Calculated properties

We ran HSE06 on hexagonal AgRbS in P6_3/mmc and found that its calculated direct band gap is 1.331 eV.